Calculated properties

When As-site Se (next to 1 Al and 3 Ga) in Al1 As2 Ga3 N2 in P3m1 (sublattice concentration 1/8) is calculated with PBEsol+D3(BJ), the DOS within ~0.4 eV of E$_F$ is 0.125 states/eV per atom.
We ran HISS on Ga-site Cd in Sr$_5$Au$_2$Ga intermetallic in Fmmm (sublattice concentration 1/4) and found that its DOS within ~0.4 eV of E$_F$ is 0.591 states/eV per atom.